DFT results

1. Zn2SiO4-III (Pnma, No. 62): G0W0 with spin-orbit coupling calculated energy band gap 5.76 eV; vs expt.: Zn2SiO4 (willemite, R-3): band gap = 5.4 eV
2. Cs2Si2Te2S3 (P213): r2SCAN+rVV10 calculated energy band gap 2.53 eV
3. sodium yttrium tin telluride (NaYSnTe3) (C2/m, No. 12): HSE06 calculated energy band gap 0.83 eV
4. SbNOF6 (R3, No. 146): HSE06 calculated energy band gap 4.73 eV
5. vaterite-type DyBO3 (C2/c, No. 15): r2SCAN (remark: 4f levels left out) calculated energy band gap 6.07 eV
6. manganese iron cobalt germanide (Mn4Fe3Co8Ge) (Pm-3m, No. 221): r2SCAN calculated energy band gap 0.00 eV
7. MgZnO2 (P-4m2): HSE06 calculated energy band gap 3.67 eV; vs expt.: Mg0.5Zn0.5O (alloy): band gap = 4.5 eV (film)
8. MgZnSe2 (R3m): HSE06 calculated energy band gap 2.77 eV
9. beryllium vanadium oxide (BeV2O4) (I41/a, No. 88): r2SCAN+U calculated energy band gap 1.04 eV
10. Sr2Ca2Bi3PaO12 (P1): HSE06 calculated energy band gap 1.48 eV
11. KTeOF3 (P21, No. 4): DD-RSH-CAM with spin-orbit coupling calculated energy band gap 8.86 eV
12. zinc indium tin oxide (Zn3In20SnO32) (P-43m, No. 215): r2SCAN+rVV10 calculated energy band gap 0.00 eV